| crystal | case | theory | remark | result |
|---|---|---|---|---|
| α-CaF2(110) grown on orthorhombic Sc2S3(001) | - | r²SCAN+rVV10 | - | work of separation 0.85 J/m²; shortest distance across 2.14 Å; interface dipole -2.88 eV |
| substitutional Ge at the SiO2/Si(001) interface, Si site, rough interface model | 1.69·10¹⁴ at./cm² | HSE06 | energies inside the oxide are probably several eV too high; an idealized interface; this method failed its lab check | energy relative to the main interface site (in place of Si, in the interior of Si) 0.08 eV; energy relative to the main interface site (in place of Si, in the third atomic layer of Si) 0.00 eV; energy relative to the main interface site (in place of Si, in the second atomic layer of Si) 0.02 eV; energy relative to the main interface site (in place of Si, in the interior of SiO2) 3.86 eV |
| monolayer PtTeSe stacked on monolayer WTeSe | - | r²SCAN+rVV10 | - | binding energy 16.37 meV/Å²; spacing 3.43 Å; interface dipole 0.13 eV |
| Fm-3m Pt(100) on Pnnm FeAs2(101) | - | r²SCAN+rVV10 | this method failed a lab check: work of separation | work of separation 3.37 J/m² |
| Ge/Si0.78125Ge0.21875 on Si0.25Ge0.75(001) | - | HSE06 with spin–orbit coupling | - | electron barrier from the first layer into the second -0.549 eV; hole barrier from the first layer into the second 0.550 eV; computed first layer's gap 0.704 eV; computed second layer's gap 0.705 eV |
| hexagonal LaSeF(0001) grown on rhombohedral Bi2Se3(0001) | - | r²SCAN+rVV10 | - | work of separation 0.25 J/m²; shortest distance across 3.06 Å; interface dipole -0.43 eV |
| hexagonal Ho(0001) grown on cubic YB12(111) | - | r²SCAN+rVV10 | - | work of separation 4.58 J/m²; shortest distance across 2.35 Å; contact potential -1.73 eV |
| GeO2(101) (rutile type)–Ir(111) interface | - | r²SCAN+rVV10 with HSE06 band edges | - | electron barrier 0.97 eV |
| I-42d CuBS2(103) on Pnma Mg2SiO4(100) | - | r²SCAN+rVV10 | - | work of separation 0.79 J/m²; shortest distance across 1.94 Å; interface dipole 1.61 eV |
| Rh(100)/TiS3 monolayer contact | - | r²SCAN+rVV10 with HSE06 band edges | the sheet didn't stay whole; this method failed a lab check: a barrier's change between two contacts, against spectra | electron barrier 0.223 eV; hole barrier 0.893 eV |
| K0.5Ag0.5NbO3/KTaO3 on K0.5Ag0.5NbO3(001) | - | a dielectric-dependent hybrid with spin–orbit coupling | - | hole barrier from the first layer into the second 0.471 eV; computed first layer's gap 2.731 eV; computed second layer's gap 3.797 eV |
| I4/mmm TaNi2(001) on F-43m CdSe(100) | - | r²SCAN+rVV10 | this method failed a lab check: work of separation | work of separation 2.25 J/m² |